- low quartz (O2Si), nitrogen interstitial, each chemical potential set to the energy per atom of the pure element: DFT-HSE06 (remark: a lower state may be missing; not checked against measurements) formation energy with Fermi level in mid gap 4.67 eV, most stable charge with Fermi level in mid gap 0.00 e, formation energy with Fermi level at valence band top (charge +3) 0.56 eV, formation energy with Fermi level at valence band top (charge +2) 0.98 eV, formation energy with Fermi level at valence band top (charge +1) 2.35 eV, formation energy with Fermi level at valence band top (charge 0) 4.67 eV
- W(110) (clean), band of the in-plane vibration of H bonded to three W (the lower in wavenumber of 2 such; one mode per cell) at the reacting site before the step Cl* + H* → HCl (earlier: HCl dissociates at a bond to H), supercell cross-section 1.1 nm²: rev-vdW-DF2 (remark: such values missed their lab check in r2SCAN+rVV10) harmonic wavenumber 732 cm-1
- Cu(111) (clean surface), N atom (bonded to 2 C and Si) of intact adsorbed SiH3(NiPr2), coverage = 1.14/nm2: r2SCAN ΔSCF on r2SCAN+rVV10 geometries (remark: not checked against measurements; at best metastable, as a reacted form is lower) core-level N 1s binding-energy shift (relative to N bonded to 2 C and Si in gaseous SiH3(NiPr2), after adding the adsorbate-free surface's work function) -0.70 eV, initial-state part of the N 1s shift (relative to N bonded to 2 C and Si in gaseous SiH3(NiPr2), after adding the adsorbate-free surface's work function) 1.54 eV, final-state (screening) part of the N 1s shift (relative to N bonded to 2 C and Si in gaseous SiH3(NiPr2), after adding the adsorbate-free surface's work function) -2.24 eV
- an extra O atom in amorphous Ta2N, mean over cells, no tunneling: r2SCAN + harmonic transition-state theory (remark: not checked against measurements; the glass itself settled at a site, which makes this unsure; a most stable site has a host atom moved to another place, and a lower one may have been missed; for H in metallic glasses such barriers are mostly above the measured ones; a learned potential made the glass; may be off by several orders of magnitude) log10 of the diffusivity in m²/s (25 °C) -42.4, log10 of the diffusivity in m²/s (100 °C) -35.2, log10 of the diffusivity in m²/s (400 °C) -22.5
- amorphous Al2O3 film surface with an areal OH density of 7.2/nm², reaction triazole → C2H2N3* + H* (by N-H scission; triazole = 1,2,4-triazole), 1.11 nm² surface unit cell, gas-phase pressure of 10 Pa: transition-state theory on HSE06-D3(BJ)//r2SCAN+rVV10 (remark: r2SCAN+rVV10 missed its lab check on sticking probabilities; includes a surface proton's move; one patch of a glass that a learned potential made; other bonds change too; the slab has a lower form; with estimated vibrations) log10 of the rate constant of the reaction from the adsorbed state in s⁻¹ (250 °C) 4.1
- gaseous HCOCl, name: formyl chloride: binary-encounter-Bethe (BEB) theory on Hartree-Fock orbitals with an ωB97M-V threshold (remark: not checked against measurements) electron energy at the peak of the ionization cross section 84 eV
- gaseous InCl(AsH3), name: (arsine)chloroindium: ωB97M-V//ωB97X-D3(BJ) (remark: not checked against measurements) vertical ionization energy 8.95 eV, adiabatic ionization energy 8.36 eV, vertical electron affinity 0.31 eV, adiabatic electron affinity 0.43 eV, anion vertical detachment energy 0.54 eV
- bare TiSi2 (001) substrate (C54 phase), Cl atom (bonded to Si; one of 2 alike) of intact adsorbed SiH2Cl2, coverage = 0.64/nm2: RPBE ΔSCF on r2SCAN+rVV10 geometries (remark: its lab check passed, but had no case like this; the thin slab distorts; the surface is metastable, as it has a lower form; at best metastable, as a reacted form is lower) core-level Cl 2p3/2 binding energy (from the Fermi level, calibrated to one measured line) 198.81 eV
- amorphous TiO2 film surface with an areal OH density of 4.1/nm², reaction Ru(dmbd)(CO)3 → Ru(dmbd)(CO)2* + CO (Ru(dmbd)(CO)3 = tricarbonyl(2,3-dimethylbutadiene)ruthenium), simulation cell cross-section 1.46 nm²: r2SCAN+rVV10 (remark: one patch of a glass that a learned potential made) length of the new Ru-O bond in the product 2.22 Å
- gaseous ZnH(SiH3), name: hydrido(silyl)zinc: ωB97M-V//ωB97X-D3(BJ) (remark: not checked against measurements) vertical ionization energy 9.64 eV, adiabatic ionization energy 9.08 eV, adiabatic electron affinity 0.04 eV, anion vertical detachment energy 0.67 eV
- transformation of Si(NH2)2(NHSiH3)2 plus H2O into NH3 plus Si(OH)(NH2)(NHSiH3)2 under aqueous conditions, in pure water, 1 M undissociated molecules, continuum solvation only: ωB97M-V/C-PCM//B3LYP-D4 (remark: checked against only a few measurements) Gibbs energy of reaction at 25 °C -56.0 kJ/mol
- NNb in #187, vacancy-mediated molybdenum diffusion, Nb-site substitutional–vacancy pair, vacancy also on the Nb site: DFT-r2SCAN Bader charge of Mo (in the lowest state) 1.26 e, magnetic moment of Mo (in the lowest state) 0.0 μB, relaxation volume (in the lowest state) -6.5 Å³, shortest Mo-N distance (in the lowest state) 2.13 Å